Simulation summary

reaction Ru(hfac)2(CO)2* → Ru(hfac)2(CO)* + CO* on Ru(0001) precovered with 3.8 NH per nm², 1.59 nm² cell, hfac: hexafluoroacetylacetonate by RPBE//rev-vdW-DF2 -> ΔETS relative to the clean surface (gas-phase reference for both) 0.47 eV
aluminum nitride AlN, Ir_Al, charge -2, spin 1, about C3v symmetry, nucleus: Ir with 4 N at 2.03 to 2.25 Å, part of the defect and with the most spin by PBEsol on HSE06 geometries (remark: transition-metal guests' couplings missed their lab check; much of the isotropic part may be the PAW potential's error; the PAW potential made test molecules' isotropic parts too large; the orbital term is left out, and may be large; the isotropic part lacks core polarization) -> ¹⁹³Ir isotropic hyperfine coupling constant A_iso -26.6 MHz
chlorinated monoclinic HfO₂(1̄11) surface at a Cl coverage of 9.2 nm⁻², reaction Hf* + 4 Cl* + 2 CNCH3(g) → Hf vacancy + HfCl4(CNCH3)2(g) at a top Hf atom (originally bonded to 4 O and 3 Cl), 1.31 nm² cell by r2SCAN+rVV10 (remark: not checked against measurements; includes the strain of a crowded layer; may include a rearrangement of the surface) -> overall reaction energy per atom removed -0.12 eV
clean Ir(111) surface, band of the symmetric Ir-Si stretch of SiH bonded to three Ir (mixed with the bend of IrH bonded to 9 Ir and Si; 2 modes per cell) at the reacting site after the step SiH2Cl* → SiH2* + Cl* (earlier: SiH2Cl2 dissociates at its bond to Cl), 1.0 nm² cell by rev-vdW-DF2 (remark: one H had left the Si atom beforehand, which the equation doesn't show; the product may have lower forms) -> ⟨d⟩ of the stretching bonds 2.332 Å
amorphous phase of In-Ga-Zn-O with 3:2:1 cation stoichiometry, O atom (neighbours Ga at 1.81 Å (which has 4 O), Zn at 2.05 Å (5 O), In at 2.38 Å (6 O)), defect-free, quenched sample 2, 1 eV broadening, energy scale calibrated to ZnO's measured peak by r2SCAN with a full core hole (remark: not checked against measurements; a learned potential made the glass) -> oxygen K-edge photoabsorption cross section at peak 1 of 2 1.12 Mb, σ_abs at O K-edge peak 2 of 2 0.42 Mb
β-Ga₂O₃ in C2/m, monoclinic, Be_Ga–V_O pair, charge 0, spin 1/2, on the Ga site with 4 O at a mean 1.84 Å and the O site with 3 Ga at a mean 1.91 Å, about Cs symmetry, nucleus: Ga with 4 O at 1.83 to 1.86 Å, 3.31 Å from the atom with the most spin, mean of 2 alike by r2SCAN on HSE06 geometries (remark: this charge is never the stable one) -> ⁶⁹Ga quadrupole coupling constant 15.7 MHz, ∫(ρ↑ − ρ↓) dV over the atom's Voronoi cell 0.007 electrons
4H-SiC (space group P6₃mc) in which Pb replaces 2.78% of the C atoms (1.3×10²¹ cm⁻³), periodic array of neutral dopants, site beside 4 Si (hexagonal), at the undoped r2SCAN lattice, site symmetry 3m, no spin-orbit coupling by LAK on r2SCAN geometries (remark: not checked against measurements) -> computed host Eg without dopants 3.008 eV
polar orthorhombic (Pca21) Hf0.5Zr0.5O2 with La on 3.12% of the cation sites and P on 3.12% of the cation sites, stress-free, one quasi-random Hf15Zr15LaPO64 cell, uniform polarization reversal with the polar and spacer layers swapping roles by r2SCAN+rVV10 (remark: this method missed its lab check; real films switch at far lower fields) -> forward intrinsic coercive field (maximum-slope estimate from the switching path) 12.3 MV/cm, intrinsic Ec from the steepest slope of the path (backward) 7.0 MV/cm
amorphous In-Ga-O with In:Ga = 1:5, O atom (bonded to 1 In and 2 Ga; 2.97 Å from the defect) at interstitial H (charge -1; as a hydroxyl; nearest metals Ga at 2.4 Å, Ga at 2.5 Å, Ga at 2.5 Å, Ga at 2.7 Å and Ga at 2.8 Å) by HSE06 on r2SCAN geometries (remark: such values missed their lab check; a learned potential made the glass; metals trap two of the electrons, and in HSE06 such forms are almost never as stable as charge +1) -> ¹⁷O NMR quadrupolar coupling parameter C_Q 5.48 MHz
amorphous Ga-Zn-O with Ga:Zn = 1:2, O atom (bonded to 1 Ga and 3 Zn; 2.21 Å from the defect) at interstitial H (charge -1; as a hydroxyl; nearest metals Ga at 2.4 Å, Ga at 2.6 Å, Zn at 2.6 Å, Zn at 2.8 Å and Zn at 3.0 Å) by r2SCAN (remark: not checked against measurements; a learned potential made the glass; metals trap two of the electrons, and in HSE06 such forms are almost never as stable as charge +1; without the cell's charged background, about 0.2 eV higher per unit of positive charge; with the core hole its sign may differ) -> initial-state chemical shift of the O 1s binding energy from its mean in the defect-free film -0.71 eV, O 1s binding energy shift in the initial-state approximation, relative to the same atom without the defect -0.01 eV
monoclinic ZrO₂(1̄11) hydroxylated to 4.5 bridged OH groups/nm², Si atom (bonded to O and 3 C) of intact adsorbed SiMe3(OMe), coverage 0.75 per nm² by r2SCAN ΔSCF on r2SCAN+rVV10 geometries (remark: not checked against measurements; a bond of the surface opens) -> core-level Si 2p3/2 binding-energy shift (relative to Si bonded to O and 3 C in gaseous SiMe3(OMe)) -0.15 eV, initial-state part of the Si 2p3/2 shift (relative to Si bonded to O and 3 C in gaseous SiMe3(OMe)) 0.92 eV, final-state (screening) part of the Si 2p3/2 shift (relative to Si bonded to O and 3 C in gaseous SiMe3(OMe)) -1.07 eV
ordered AlSb₀.₇₅As₀.₂₅ in P4̄3m, cubic, Li_Al, an ordered alloy by r2SCAN+rVV10 with HSE06 band edges -> ZPL position for electron capture by a center of charge -1 0.81 eV, structural relaxation energy after a defect of charge -1 captures an electron 0.15 eV, average vibrational quantum for electron capture by a centre of charge -1 33 meV, S (Huang–Rhys, lower bound) for e⁻ capture at q = -1 4.7, classical barrier for nonradiative electron capture in the -1 charge state 0.71 eV, luminescence band width at room temperature for capture of an electron by the defect with charge -1 0.22 eV
clean amorphous Al₂O₃ surface, etch step CHF3(g) → CF2 (near the surface, with no covalent bond to it) + F (on 1 Al) + H (on 1 O) (CHF3 breaking its C-F bond), 1.11 nm² cell by r2SCAN+rVV10 (remark: one patch of a glass that a learned potential made; other bonds change too) -> change in zero-point energy from the adsorbed reactant to the transition state -0.16 eV, zero-point energy difference, transition state minus isolated reactants -0.14 eV
Sc in place of one Ru atom in the top plane of the Al/Ru-terminated RuAl(110) surface by rev-vdW-DF2 -> perpendicular height of scandium measured from the outermost atoms of the clean surface 0.38 Å, off-site displacement of Sc 0.40 Å, shortest Sc–Al distance 2.77 Å, shortest Sc–Ru distance 2.91 Å, Bader charge on Sc 1.29 e, greatest distance moved by a host atom 0.22 Å
free-standing 2H-MoSe₂ monolayer containing Fe_Mo beside V_Se by HSE06 (remark: such sites, shapes and spins missed their lab check) -> total magnetic moment (spin only) in charge state -2 4 μB, shortest Fe–Se bond length, charge state -2 2.43 Å, Bader (QTAIM) charge of the Fe atom, q = -2 0.95 e
gallium arsenide GaAs, Be_Ga–V_Ga pair, net spin 0 μB at charge 0 and 1 μB at charge -1, in a metastable form at charge -1 by r2SCAN + one-dimensional multiphonon theory with HSE06 coupling (remark: the same atoms are lower as another defect; the spin is unsure; may be a broken-symmetry spin state; from an extrapolated curve; near or past the s-wave limit, so it only shows fast capture; such values missed their lab check badly, and real capture can be far faster) -> direct nonradiative multiphonon hole capture cross section at room temperature, initial charge state -1 2.6e-13 cm²